First-principles data

According to optB88-vdW, titanium orthosilicate (F-43m) (remark: doubtful: it includes the strain energy of another functional's geometry) has a formation energy of -3.00 eV per atom.
At the RPBE level, HfSiC2 (P3m1) shows a formation energy of -0.10 eV per atom.
At the MACE-MPA-0 (machine-learned potential) level, NaNS2 (Imm2) (remark: doubtful: it relaxed to a cell whose proportions differ from the given one's by over 8%) shows a formation energy of -0.03 eV per atom.
According to SCAN, MoSnS$_4$ (P3m1) (remark: doubtful: it includes the strain energy of another functional's geometry) has a formation energy of -0.46 eV per atom.
According to PBE, Cr$_7$Ta$_6$ (R-3m) has a formation energy of -0.08 eV per atom.
At the SCAN level, ordered Ge$_{0.5}$Sn$_{2.5}$N$_4$ (Pm) (remark: doubtful: it includes the strain energy of another functional's geometry) shows a formation energy of 0.19 eV per atom.
According to rev-vdW-DF2, ReSTe (P-6m2) has a formation energy of -0.05 eV per atom.
At the PBE+U level, Mo$_4$GdRb$_5$O$_{16}$ (P2/m) shows a formation energy of -2.41 eV per atom.
According to PET-OMat-S (machine-learned potential), Ag$_3$Fe (Pm-3m) (remark: not the ground state) has a formation energy of 0.34 eV per atom.
According to PBE, ε-FeSi-type nickel monosilicide has a formation energy of -0.40 eV per atom. Experiment gives NiSi (Pnma) a formation enthalpy of -89.6 kJ/mol (298 K).
According to MACE-MPA-0 (machine-learned potential), GaIn$_2$Sb$_3$ (Cm) has a formation energy of -0.13 eV per atom.
According to PBE+D3, Sn$_3$S$_2$Se$_4$ (P3m1) (remark: doubtful: it includes the strain energy of another functional's geometry) has a formation energy of -0.35 eV per atom.